1. AlSbO4 [P-421m]: HSE computed E<sub>g</sub>^dir 3.66 eV
2. GaSb, doped with 10^19.38 cm⁻³ Zn, grown at 600 °C with anion share 0.6 and 10^−1 bar of hydrogen, annealed at 400 °C: our DFT code (r2SCAN) log10 of the hole concentration in cm⁻³ 19.38, acceptor depth 0.0106 eV, log₁₀ of the charge carried by compensating defects in e per cm³ 12.21, dopant supersaturation -0.720 eV
3. WSe<sub>2</sub> grown in a hydrogen ambient (10^−3.5 bar, 600 °C, anion share 0.3) with Nb at a doping level of 10^17.1 cm⁻³ and given a post-growth anneal at 425 °C: VASP (PBEsol with hybrid band edges) log10 of the hole concentration in cm⁻³ 16.77, acceptor depth 0.139 eV, common logarithm of the solubility per cubic centimeter 20.35, dopant supersaturation -1.13 eV
4. Y<sub>3</sub>NiPd<sub>2</sub>Tl<sub>3</sub> [P-62m]: r²SCAN volume 21 A^3/atom